HSE06 ΔSCF gives an added F atom (bonded to 1 Al at 1.74 Å and 1 Ga at 1.93 Å with an angle of 112°; 1.0 Å into the amorphous Al2O3 from the interface) at an O vacancy with added 2 F (charge 0; 2.4 Å into the amorphous Al2O3 from the interface) in a stack of a-Al₂O₃-coated a-InGaZnO₄ (remark: atoms' shifts narrowly missed their lab check; one small model of the interface) a core-level F 1s binding energy (on a scale that puts the mean O 1s line of the amorphous Al2O3 at 531 eV, calibrated to one measured line of each element) of 686.75 eV.
r2SCAN on HSE06 geometries gives Ca on Y's site next to Zr on Y's site in cubic Y2O3 in Ia-3 (charge +1, spin 1/2, on the Y site with 6 O at a mean 2.28 Å and the Y site with 6 O at a mean 2.28 Å, about C1 symmetry, nucleus: Ca with 6 O at 2.34 to 2.50 Å, part of the defect, 2.5 Å from the atom with the most spin) a ⁴³Ca quadrupolar coupling constant CQ of -4.83 MHz and a Voronoi spin population of the atom of -0.002 electrons.
PBEsol on HSE06 geometries gives Ti on Hf's site next to Y on Hf's site in HfZrO4 in Pc (polar orthorhombic phase, Hf and Zr in alternate (001) planes, charge 0, spin 1/2, about C1 symmetry, nucleus: Zr with 7 O at 2.03 to 2.29 Å, 2.27 Å from the atom with the most spin) (remark: hardly checked against measurements for such a metal; a lower, rearranged state exists; the isotropic part lacks core polarization) a ⁹¹Zr dipolar hyperfine term T (A∥ = a_iso + 2T) of -0.60 MHz.
r2SCAN gives Al on the Si site next to a H interstitial defect in beta-Si₃N₄ (total magnetic moment 0 μB for q = 0 and 1 μB for q = -1, metastable configuration at q = 0) (remark: a lower electronic state was found; one charge is never the lowest (negative U); from an extrapolated curve; such values missed their lab check) a structural relaxation energy of the q = -1 state from the atomic positions of the q = 0 state of 2.42 eV.
r2SCAN on HSE06 geometries gives Zn on Ga's site next to interstitial F in wurtzite GaN in P63mc (charge -1, spin 1/2, about Cs symmetry, nucleus: N with 4 Ga at 1.94 to 1.96 Å, 2.76 Å from the atom with the most spin) (remark: in a test radical the isotropic part was over 25% off the all-electron value) a ¹⁴N Fermi contact hyperfine constant of 15.0 MHz and an axial part b of the ¹⁴N hyperfine interaction (A∥ = a_iso + 2b) of 4.33 MHz.
r2SCAN gives an ordered alloy with arsenic at a site fraction x = 1/16 on the germanium sublattice of Ge in Fd3̄m (charge-neutral Ge₁₅As cell with F4̄3m symmetry, under [111] uniaxial tensile stress, remaining stresses zero) a transverse strain ε_[11̄0] under an applied tensile strain of 15% of -1.8 %, a transverse strain ε_[11̄0] under an applied tensile strain of 17.5% of -2.0 %, a transverse strain ε_[11̄0] under an applied tensile strain of 20% of -2.2 % and a transverse strain ε_[11̄0] under an applied tensile strain of 22.5% of -2.0 %.
HSE06 ΔSCF on r2SCAN+rVV10 geometries predicts that a C atom (bonded to H and 2 O) of intact adsorbed HCOOH on clean GaAs(110) (adsorbed at a surface density of 0.74 × 10¹⁴ per cm²) (remark: its lab check passed, but had no case like this; less sure, as electrons probably drifted into a level that the hole pulls down) has an EB(C 1s) (adsorbate-free surface E_vac = 0, calibrated to one experimental line) of 293.91 eV.
LAK on r2SCAN geometries predicts that an O atom (bonded to 4 In; 2.73 Å from the defect) at an O vacancy holding two H (charge 0; as two H on metals; the missing O was bonded to 3 In; nearest metals In at 1.9 Å, In at 2.1 Å, In at 2.3 Å, In at 3.1 Å and Ga at 3.4 Å) in a-InGaZnO (In:Ga:Zn = 2:1:1) (remark: such values missed their lab check; a learned potential made the glass; the sign means little, as η is near 1) has a ¹⁷O QCC (C_Q) of 2.84 MHz.
r2SCAN (VASP) gives Be_Al at the ISF on the (111) plane in AlN in F4̄3m (charge state -1) (remark: not checked against measurements; uncertain by about 0.02 eV from the potential step across the fault) a dopant segregation energy at the site closest to the fault plane, taken from the side of the polar fault with the lower dopant energy, negative values meaning segregation is favored of 0.235 eV and a minimum segregation energy over sites near the planar fault, for the side of the polar fault on which the defect has the lower energy, negative if bound to the fault of -0.001 eV.
ωB97M-V/SMD//B3LYP-D4 gives acid hydrolysis of the In–As bond in the InAs cluster model In(OH)₂(H₂O)-AsH₂ by aqueous H₃O⁺ (1 extra explicit H2O, 1 M etchant, hydrolysis) (remark: this method missed its lab check; includes the metal's uptake of water; the metal may hold too few waters; with so few waters the separated reactants lie too high, so the etchant seems too reactive) a complexation free energy at 25 °C (reactant complex minus separated reactants) of -59.7 kJ/mol, a free energy of the first TS referenced to the isolated reactants, 3 H transferred, T = 25 °C of 56.2 kJ/mol, a free energy ΔG of the uncleaved intermediate (no group other than water added to the metal) measured from the separate reactants at 25 °C of -8.8 kJ/mol and a Gibbs free energy of the product complex relative to the separated reactants at 25 °C of 3.6 kJ/mol.
HSE06 ΔSCF on r2SCAN+rVV10 geometries predicts that a C atom (bonded to 3 H and Al; C-Al 1.96 Å) of intact adsorbed AlMe2Cl on α-quartz SiO₂(101̄0) with 7.6 vicinal silanols per nm² (adsorbed at a surface density of 0.76 × 10¹⁴ per cm²) (remark: not checked against measurements) has a shift in C 1s binding energy from that of C bonded to 3 H and Al in gas-phase dimethylaluminum chloride (DMAC) of -0.97 eV.
r2SCAN ΔSCF predicts that F on the O site next to Ga on the Zr site in monoclinic ZrO₂ (charge -2, on the O site with 3 Zr at 2.05 to 2.16 Å, atom: Ga with 5 O at 2.05 to 2.62 Å and 1 F at 2.34 Å, part of the defect) (remark: such values missed their lab check, which had only other elements) has a Ga 2p core-level shift with respect to Ga_Zr in the -1 charge state of -2.16 eV, an initial-state contribution to the Ga 2p core-level shift relative to substitutional Ga on the Zr site in charge state -1 of -1.73 eV and a core-hole screening contribution to the Ga 2p binding-energy shift with respect to substitutional Ga_Zr with charge -1 of -0.43 eV.
HISS gives Mg on Hf's site next to Ti on Hf's site in monoclinic HfO2 in P21/c (net spin 0 μB at charge 0 and 1 μB at charge -1, in a metastable form at charge -1) (remark: one charge is never the lowest (negative U); such values missed their lab check) a structural relaxation energy of the q = 0 state from the atomic positions of the q = -1 state of 1.22 eV, a Huang–Rhys factor for lattice relaxation after the charge-state change -1 → 0, evaluated in charge state 0 of 21, an effective mode energy in charge state 0, one-dimensional 0/-1 configuration coordinate of 52 meV, a structural relaxation energy of the q = -1 state from the atomic positions of the q = 0 state of 1.28 eV, a Huang–Rhys factor for lattice relaxation after the charge-state change 0 → -1, evaluated in charge state -1 of 23 and an effective mode energy in charge state -1, one-dimensional 0/-1 configuration coordinate of 50 meV.
LAK ΔSCF on r2SCAN geometries predicts that an added F atom (bonded to 1 Ti at 2.05 Å and 1 Zr at 2.21 Å with an angle of 154°; 2.1 Å into the monoclinic ZrO2(010) from the electrode's outer plane) at interstitial F (2.1 Å into the monoclinic ZrO2(010) from the electrode's outer plane) in a stack of TiN(001)/monoclinic ZrO₂(010)/TiN(001) capacitor with excess oxygen (5.5 atoms/nm²) (remark: atoms' shifts narrowly missed their lab check; one small model of the interface; includes a wider rearrangement of the stack; the oxide's binding energies are probably too high) has a Fermi-level-referenced F 1s binding energy (calibrated with one measured line) of 684.41 eV.
LC-ωPBE-D3(BJ)/SMD//B3LYP-D4 gives the aqueous cleavage of the Si-Si bond of Si(SiH3)(OH)2-SiH3 (a cluster model of silicon) by water (1 further explicit water, in pure water, associative path) (remark: this method missed its lab check) a complexation free energy at 25 °C (reactant complex minus separated reactants) of 14.8 kJ/mol, a Gibbs activation energy ΔG‡ of TS1 measured from the separate reactants (2 H transfers with formation of the Si-O bond, 25 °C) of 113.1 kJ/mol, a free energy of the adduct intermediate relative to the isolated reactants at 25 °C of 103.1 kJ/mol, a Gibbs free energy of TS2 (Si–Si cleavage and H transfer) relative to the separated reactants at 25 °C of 125.6 kJ/mol and a Gibbs free energy of the product complex relative to the separated reactants at 25 °C of -85.3 kJ/mol.
PBEsol gives Rh on the Zr site in B1 ZrN (remark: not checked against measurements) an algebraically smallest eigenvalue of Pij, the elastic dipole tensor (positive if the crystal expands) of 1.5 eV, an intermediate eigenvalue of the elastic dipole tensor (positive for lattice expansion) of 1.5 eV and a largest principal value of the elastic dipole tensor (positive for lattice expansion) of 7.5 eV.